First-principles data

* TaV3Co4Ge4 (Cc): MACE-MPA-0 (machine-learned potential) bulk modulus 197 GPa